O-deficient site (V_O) with added H close to the a-Al₂O₃/a-InGa₃Zn₂O₈ interface, depth in a-Al₂O₃ = 0.4 Å, relative to interface 2 / HISS (remark: one site in one model; the passivant doesn't stay bonded at the defect; includes a wider rearrangement of the stack; the same calculation in HSE06 missed its lab check) / trap energy E_T − E_V for the +3/+1 transition, with respect to the a-InGa₃Zn₂O₈ valence band 3.45 eV
substitutional Sn on an Ga site with added H near the amorphous HfO₂/amorphous InGa₃Zn₂O₈ interface, depth in a-InGa₃Zn₂O₈ = 1.4 Å, relative to interface 1 / HSE06 hybrid DFT (remark: one site in one model; one charge is only metastable; the glass itself may hold the carrier; the passivant doesn't stay bonded at the defect; this method missed its lab check) / trap energy E_T − E_V for the +1/0 transition, with respect to the a-InGa₃Zn₂O₈ valence band 3.15 eV